Calculated properties

crystal & case & theory & remark & result \\
\hline
amorphous 1:3:6 indium-gallium-zinc oxide & O atom (bonded to 2 Ga and 1 Zn; 2.91 Å from the defect) at an O vacancy holding two H (charge +2; as one H on metal and a hydroxyl; the missing O was bonded to 1 Ga and 3 Zn; nearest metals Ga at 1.6 Å, Zn at 2.1 Å, Zn at 2.1 Å, Zn at 2.6 Å and In at 3.4 Å) & HSE06 on r2SCAN geometries & such values missed their lab check; a learned potential made the glass & quadrupole coupling C_Q of ¹⁷O 4.98 MHz \\
gas-phase dissociative ionization e⁻ + La(NH2)(OEt)2 → La(OEt)2⁺ + NH2 + 2 e⁻ & - & PBE0-D3(BJ)//ωB97X-D3(BJ) & not checked against measurements & thermochemical threshold energy at 0 K 8.46 eV \\